Simulation summary

With r²SCAN+U shifted to the HSE06 gap, we obtain for NiMnCr₂O₆ (R3, No. 146) an index of refraction at 589 nm for light polarized perpendicular to the c-axis of 2.61 and a refractive index along the c axis at 589 nm of 2.63.

Calculations on Ca₂Ga₂O₂Se₃ (P3̄m1, No. 164) with r²SCAN+rVV10 shifted to the HSE06 gap yield an index of refraction at 589 nm for light polarized perpendicular to the c-axis of 2.46 and a refractive index along the c axis at 589 nm of 2.28.

Calculations on RbLaMo₂O₈ (P4/nnc, No. 126) with r²SCAN shifted to the HSE06 gap yield an index of refraction at 589 nm for light polarized perpendicular to the c-axis of 1.98 and a refractive index along the c axis at 589 nm of 2.02.

Calculations on C12H34Gd2N2O26P4 (P-1) with r²SCAN+rVV10 shifted to the HSE06 gap yield a 589 nm refractive index along an indicatrix axis inclined at 36° to a of 1.58, a refractive index (589 nm, 30° from c) of 1.61 and a refractive index at 589 nm for light polarized at 44° to b of 1.63.

Calculations on SrCeBr6 (C2/c) with r²SCAN+rVV10 shifted to the HSE06 gap yield a refractive index (589 nm, 30° from c) of 1.99, a 589 nm refractive index along an indicatrix axis inclined at 19° to a of 2.01 and a refractive index for 589 nm light polarised parallel to the b-axis of 2.03.

With r²SCAN shifted to the HSE06 gap, we obtain for CaAsP (C2, No. 5) a 589 nm refractive index along an indicatrix axis inclined at 48° to a of 3.61, a refractive index (589 nm, 24° from c) of 3.92 and a refractive index for 589 nm light polarised parallel to the b-axis of 4.12.

Calculations on TlYZnSe₃ (Cmcm, No. 63) with r²SCAN+rVV10 shifted to the HSE06 gap yield a n (E ∥ a, λ = 589 nm) of 2.91, a refractive index for 589 nm light polarised parallel to the b-axis of 2.86 and a refractive index along the c axis at 589 nm of 2.86.

Calculations on WTe₂ (R3m, No. 160) with r²SCAN shifted to the HSE06 gap+SOC yield an index of refraction at 589 nm for light polarized perpendicular to the c-axis of 4.57 and a refractive index along the c axis at 589 nm of 3.79.